Simulation summary

When cubic RuZrSrBaO₆ (space group No. 216) is calculated with LAK (remark: doubtful: it includes the strain energy of another functional's geometry), the Sr₂ZrRuO₆–Ba₂ZrRuO₆ mixing energy (I4/m endmembers as reference) is 11.43 meV/atom.